bare, unpassivated (001) surface of the monoclinic polymorph of HfO2, O atom (bonded to C, and to Hf of the surface) of intact adsorbed acetic acid, surface coverage 0.95 nm⁻²
functional: r2SCAN on r2SCAN+rVV10 geometries
remark: the surface is metastable, as it has a lower form; at best metastable, as a reacted form is lower; a bond of the surface opens
ground-state partial charge on O from Bader analysis: -1.29 e
atoms-in-molecules (AIM) charge on O with the core vacancy present and its charge counted: -0.73 e
number of electrons gained by the adsorbate on core-hole formation from Bader analysis, which overestimates the charge transfer: 0.33

α-quartz SiO2 [P3221], Al on Si's site next to Ge on Si's site, charge -1, atom: O with 1 Ge at 1.70 Å and 1 Al at 1.74 Å, 1.7 Å from the defect
functional: r²SCAN
ground-state q_Bader(O): -1.40 e
Δq_Bader(O) relative to the pristine bulk: 0.23 e

O-covered Ir(111) (0.25 ML, fcc sites, 2×2), O atom (in C3H5O; bonded to C, and to Ir of the surface) of reacted EtCOOH (split into C3H5O (on Ir and O) and OH (on Ir)), surface coverage 0.98 nm⁻²
functional: r2SCAN on r2SCAN+rVV10 geometries
remark: other products may be lower
ground-state partial charge on O from Bader analysis: -1.12 e
atoms-in-molecules (AIM) charge on O with the core vacancy present and its charge counted: -0.71 e
number of electrons gained by the adsorbate on core-hole formation from Bader analysis, which overestimates the charge transfer: 0.60

InGaZnO4 [P2/m], W on In's site next to interstitial O, Ga and Zn ordered in rows, charge +3, on the In site with 6 O at 2.17 to 2.23 Å and the O site with 1 Ga at 1.94 Å and 3 In at 2.21 to 2.23 Å
functional: r²SCAN
Bader charge of one O atom 1.0 Å from the defect center: -0.60 e
q_Bader(O) for one atom 2.0 Å from the defect center (lower of 2 distinct values at this distance): -1.22 e
Bader charge of one O atom 2.0 Å from the defect center (higher value of the 2 types at that distance): -1.16 e
net Bader charge on a single O atom 2.1 Å from the defect centre, 3rd highest in value among 3 inequivalent sites there: -1.24 e
net Bader charge on a single O atom 2.1 Å from the defect centre, 2nd highest in value among 3 inequivalent sites there: -1.18 e
Bader charge of one O atom 2.1 Å from the defect center (highest of 3 distinct values at that distance): -0.67 e

Al2O3 (amorphous, 7.2 surface OH per nm²), O atom (bonded to H and C; donating an H bond to O) of intact adsorbed EtCOOH, surface coverage 0.90 nm⁻²
functional: r2SCAN on r2SCAN+rVV10 geometries
remark: one small patch, and a learned potential made the glass; the surface is metastable, as it has a lower form
ground-state partial charge on O from Bader analysis: -1.24 e
atoms-in-molecules (AIM) charge on O with the core vacancy present and its charge counted: -0.73 e
number of electrons gained by the adsorbate on core-hole formation from Bader analysis, which overestimates the charge transfer: 0.14

H/Si(111) (1 ML, one H on each top Si), O atom (bonded to Ru, and to Si of the surface; one of 2 alike) of intact adsorbed RuO4, surface coverage 0.87 nm⁻²
functional: r2SCAN on r2SCAN+rVV10 geometries
remark: at best metastable, as a reacted form is lower; a bond of the surface opens
ground-state partial charge on O from Bader analysis: -1.14 e
spread of initial-state O 1s binding-energy shifts over like sites (maximum minus minimum): 0.19 eV

bixbyite In2O3, (V_O–Si_In) defect complex, charge state +3, at the In site coordinated by 6 O at 2.13–2.23 Å
functional: r²SCAN
Bader charge of one O atom 1.4 Å from the defect center: -1.49 e
Bader charge of one O atom 1.7 Å from the defect center: -1.48 e
Bader charge of one O atom 1.9 Å from the defect center: -1.46 e
average net Bader charge of 3 indium atoms at a distance of 2.7 Å from the defect centre: 1.88 e
Bader charge of one O atom 2.8 Å from the defect center: -1.50 e
average net Bader charge of 2 oxygen atoms at a distance of 3.1 Å from the defect centre: -1.25 e

adsorbate-free Ru (0001) facet, O atom (bonded to H and C, and to Ru of the surface) of intact adsorbed BuOH, surface coverage 0.99 nm⁻²
functional: r2SCAN on r2SCAN+rVV10 geometries
ground-state partial charge on O from Bader analysis: -1.18 e
atoms-in-molecules (AIM) charge on O with the core vacancy present and its charge counted: -0.86 e
number of electrons gained by the adsorbate on core-hole formation from Bader analysis, which overestimates the charge transfer: 0.50

monoclinic ZrO2, (O_i–Ge_Zr) defect complex, charge state -2, at the O site coordinated by 3 Zr at 2.05–2.16 Å
functional: r²SCAN
Bader charge of one O atom 1.3 Å from the defect center: -1.29 e
Bader charge of one O atom 1.6 Å from the defect center: -1.27 e
Bader charge of one Zr atom 1.9 Å from the defect center: 2.65 e
Bader charge of one O atom 2.0 Å from the defect center: -1.33 e
Bader charge of one Zr atom 2.0 Å from the defect center: 2.64 e
Bader charge of one O atom 2.1 Å from the defect center: -1.31 e

HfZrO4 [Pc], (H_i–Al_Zr) defect complex, polar o-phase, (001) planes stacked Hf/Zr/Hf/Zr, q = 0
functional: r²SCAN
Bader charge of one O atom 2.9 Å from the defect center: -1.41 e
average net Bader charge of 2 oxygen atoms at a distance of 3.0 Å from the defect centre: -1.32 e
Bader charge of one Zr atom 3.2 Å from the defect center: 2.66 e
Bader charge of one Hf atom 3.3 Å from the defect center: 2.66 e
Bader charge of one Zr atom 3.4 Å from the defect center: 2.67 e
Bader charge of one Hf atom 3.4 Å from the defect center: 2.63 e

sinoite (Si2N2O), (V_N–Al_Si) defect complex, charge 0, atom: O with 1 Si at 1.61 Å and 1 Al at 1.67 Å, 1.7 Å from the defect
functional: r²SCAN
ground-state q_Bader(O): -1.63 e
Δq_Bader(O) relative to the pristine bulk: 0.01 e

beta-Ga2O3, (Si_Ga–C_O) defect complex, q = -1, sites: O (4 Ga at 1.87–2.07 Å) and Ga (4 O at 1.84–1.87 Å)
functional: r²SCAN
average net Bader charge of 2 oxygen atoms at a distance of 2.2 Å from the defect centre: -1.47 e
Bader charge of one O atom 2.3 Å from the defect center: -1.49 e
Bader charge of one Ga atom 2.5 Å from the defect center: 1.80 e
average net Bader charge of 2 gallium atoms at a distance of 2.6 Å from the defect centre: 1.83 e
average net Bader charge of 4 oxygen atoms at a distance of 3.1 Å from the defect centre: -1.31 e
Bader charge of one Ga atom 3.1 Å from the defect center: 1.91 e